rev-vdW-DF2 run on adlayer of atomic Rh on Rh(100), supercell area of 1.16 nm² (remark: not checked against measurements) finished: mean formation energy per adsorbate under Rh-rich conditions (μ_Rh of the bulk solid) at 0.9 nm⁻² = 0.83 eV, mean formation energy per adsorbate under Rh-rich conditions (μ_Rh of the bulk solid) at 13.8 nm⁻² = 0.00 eV, mean formation energy per adsorbate under Rh-rich conditions (μ_Rh of the bulk solid) at 17.2 nm⁻² = 0.11 eV
r²SCAN+rVV10//rev-vdW-DF2 run on CH2CHCH2 adlayer on the Al-terminated NiAl (100) facet, supercell area of 1.0 nm² (remark: not checked against measurements) finished: average formation energy per adsorbed species at 1.0 per square nanometre, relative to CH4 and H2 in the gas phase = 1.59 eV, average formation energy per adsorbed species at 2.0 per square nanometre, relative to CH4 and H2 in the gas phase = 1.65 eV, average formation energy per adsorbed species at 3.0 per square nanometre, relative to CH4 and H2 in the gas phase = 1.72 eV, average formation energy per adsorbed species at 4.0 per square nanometre, relative to CH4 and H2 in the gas phase = 1.78 eV, average formation energy per adsorbed species at 5.0 per square nanometre, relative to CH4 and H2 in the gas phase = 2.17 eV, average formation energy per adsorbed species at 6.0 per square nanometre, relative to CH4 and H2 in the gas phase = 2.54 eV
r²SCAN+rVV10//rev-vdW-DF2 run on adlayer of atomic Cu on Al/Cu-terminated θ-CuAl2(101), supercell area of 1.41 nm² (remark: not checked against measurements; lies above a mixture of thinner and denser layers in rev-vdW-DF2) finished: mean formation energy per adsorbate under Cu-rich conditions (μ_Cu of the bulk solid) at 2.1 nm⁻² = -0.06 eV
RPBE//rev-vdW-DF2 run on an adlayer of CH3O on Ir(100), 1.19 nm² cell (remark: at best metastable in rev-vdW-DF2; a forced packing, past saturation) finished: average formation energy ΔE_form per adsorbed species at 11.8 adsorbates/nm², with gaseous CH4, H2O and H2 as references = 2.80 eV